formula	symmetry	system	functional	remark	result	experimental value
ordered Cd0.75Hg0.25Se	P3m1, #156	-	PBEsol	-	lattice constant a 4.319 Å; lattice constant c 14.09 Å; density 6.228 g/cm³; mean distance to the nearest neighbour 2.642 Å	-
Pt3Cd3Al2	Pmm2, #25	-	PET-OMAD-S (machine-learned potential)	-	energy of formation -0.33 eV/atom	-
eta2-AlCu	-	-0.8% strain applied along the [100] axis	PBEsol	-	lattice constant a 11.88 Å; lattice constant b 4.076 Å; lattice constant c 6.845 Å; density 5.504 g/cm³; mean distance to the nearest neighbour 2.447 Å; shortest distance from Cu to its first shell of neighbours 2.375 Å	unstrained AlCu (η, C2/m): density 5.31 g/cm³
Ti3GeO8	Cm, #8	biaxially strained by +1.5% in the (100) plane	revPBE	-	calculated smallest direct gap 2.590 eV	-
KScSn2O6	Amm2, #38	-	SevenNet-l3i5 (machine-learned potential)	-	volume 13.7 Å³/atom	-
AgCu5Sn2	Pm, #6	biaxially strained by -2% in the (010) plane	PBEsol	doubtful	density of states within about 0.2 eV of the Fermi level 0.266 states/eV per atom	-
FeCo2Ni	P4/mmm, #123	-	LDA	-	density of states within about 0.2 eV of the Fermi level 0.942 states/eV per atom; mean Fermi velocity 3.211 10⁵ m/s; spin polarisation near the Fermi level -55.21 %; largest spin moment on one atom 2.557 μB	-
LiNa2CuTe2	P-6m2	-	r2SCAN+D3(BJ)-ATM	doubtful	hole mass (harmonic mean over directions) 0.249 m_e	-